Al7As4P3 [P1], S_As (site 4 of 4), 1 in 8 by optB86b-vdW (remark: doubtful: it includes the strain energy of another functional's geometry) -> substitutional energy -0.11 eV